## polar Pca2₁ phase of ZrO<sub>2</sub> with 3.12 cat.% Sr and compensating vacancies on 1.56% of O sites, epitaxially strained to the (111) plane of the polar phase at +2% biaxial strain, in its own lowest-energy orientation, single Zr<sub>31</sub>SrO<sub>63</sub> SQS
LDA results
remark: not checked against measurements
energy relative to the polar orthorhombic Pca2_1 film: 0.0 meV per formula unit

## polar orthorhombic (Pca21) ZrO2 with Ge on 6.25% of the cation sites, clamped to the polar phase's (111) plane at +1% biaxial strain, in its own lowest orientation, one quasi-random Zr30Ge2O64 cell
LDA results
remark: not checked against measurements
energy relative to the polar orthorhombic Pca2_1 film: 0.0 meV per formula unit

## barium-doped HfO<sub>2</sub>, monoclinic P21/c polymorph, 3.12% cation-site substitution, 1.56% of O sites vacant as compensation, epitaxially strained to the (111) plane of the polar phase at +2% biaxial strain, in its own lowest-energy orientation, single Hf<sub>31</sub>BaO<sub>63</sub> SQS
HSE06 on r2SCAN+rVV10 geometries results
remark: not checked against measurements
energy relative to the polar orthorhombic Pca2_1 film: 1.2 meV per formula unit

## polar Pca2₁ phase of HfO<sub>2</sub> with 3.12 cat.% Sr and compensating vacancies on 1.56% of O sites, epitaxially strained to the (001) plane of the polar phase at +3% biaxial strain, in its own lowest-energy orientation, single Hf<sub>31</sub>SrO<sub>63</sub> SQS
HSE06 on r2SCAN+rVV10 geometries results
remark: not checked against measurements
energy relative to the polar orthorhombic Pca2_1 film: -22.8 meV per formula unit

## tetragonal HfO<sub>2</sub> (P42/nmc), in-plane lattice fixed to the polar phase's (001) plane at 0% biaxial strain, most stable orientation of this phase
HSE06 on r2SCAN+rVV10 geometries results
remark: the same calculation in r2SCAN+rVV10 missed its lab check
energy relative to the polar orthorhombic Pca2_1 film: 81.2 meV per formula unit

## Ti:Hf<sub>0.5</sub>Zr<sub>0.5</sub>O<sub>2</sub> in the non-polar Pbcn phase, 6.25% Ti on cation sites, epitaxially strained to the (001) plane of the polar phase at -1% biaxial strain, in its own lowest-energy orientation, single Hf<sub>15</sub>Zr<sub>15</sub>Ti<sub>2</sub>O<sub>64</sub> SQS
HSE06 on r2SCAN+rVV10 geometries results
remark: not checked against measurements
energy relative to the polar orthorhombic Pca2_1 film: -11.7 meV per formula unit

## tetragonal (P42/nmc) HfO2 with Si on 6.25% of the cation sites, clamped to the polar phase's (111) plane at -1% biaxial strain, in its own lowest orientation, one quasi-random Hf30Si2O64 cell
GGA-PBEsol results
remark: the same calculation in r2SCAN+rVV10 missed its lab check; the tetragonal cell is distorted, and is tetragonal only on average
energy relative to the polar orthorhombic Pca2_1 film: -25.3 meV per formula unit

## antipolar orthorhombic Pbca ZrO<sub>2</sub> with a calcium cation fraction of 3.12% and a compensating oxygen-vacancy concentration of 1.56% of O sites, epitaxially strained to the (001) plane of the polar phase at +3% biaxial strain, in its own lowest-energy orientation, single Zr<sub>31</sub>CaO<sub>63</sub> SQS
r2SCAN+rVV10 results
remark: not checked against measurements
energy relative to the polar orthorhombic Pca2_1 film: -28.9 meV per formula unit